DFT results

- AlMg3Sr (space group P21/m): r²SCAN elastic constant C46 -1.4 GPa
- C2Hf4InSn (space group P-6m2): r²SCAN elastic constant C11 282 GPa, elastic constant C12 74.3 GPa, elastic constant C13 77.5 GPa, elastic constant C33 269 GPa, elastic constant C44 96.9 GPa
- AuPd3Sn4Sr2 (space group P-4m2): r²SCAN Fermi-level DOS including spin-orbit effects 0.43 per eV per atom
- Ra3Nb2S7 (space group I4/mmm): r²SCAN+rVV10 spectral reflectance R(λ) at 450 nm 34 %, spectral reflectance R(λ) at 550 nm 27 %, spectral reflectance R(λ) at 633 nm 23 %, spectral reflectance R(λ) at 650 nm 22 %
- C11H15N5O3S (space group P21): r²SCAN+rVV10 average C Bader charge 0.55 e, average H Bader charge 0.19 e, average O Bader charge -1.15 e, average N Bader charge -1.11 e, average S Bader charge 0.12 e
- CuAu2Zn (space group I4/mmm): r²SCAN NN Au–Zn separation 2.69 Å, NN Cu–Au separation 2.69 Å
- NbRh2Sb2Y (space group Pmn21): r²SCAN shifted to the HSE06 gap index of refraction for a-polarized light (589 nm) 5.52, refractive index n_b at 589 nm 5.70, refractive index for 589 nm light polarised parallel to the c-axis 5.70
- CrO4VZn (space group Imma): HSE largest absolute integrated magnetization in any Cr atomic sphere 2.46 Bohr magnetons, largest absolute integrated magnetization in any V atomic sphere 1.53 Bohr magnetons
- NiO8Re2 (space group C2/m): r²SCAN+U+rVV10 electron effective mass at 15° from the normal to the bc plane 1.7 m_e, electron effective mass along the b axis 11 m_e, effective mass of electrons at an angle of 15° to the crystallographic c axis 17 m_e
- Eu3TaO6 (space group R-3): r²SCAN magnetic moment per atom 2.00 Bohr magnetons per atom
- BiCu3Se3 (space group R-3): r²SCAN incompressibility K 41.6 GPa
- Ag5Cu3O16P4 (space group C2/c): r²SCAN+U E above hull 19 meV per atom, density 5.36 g/cm^3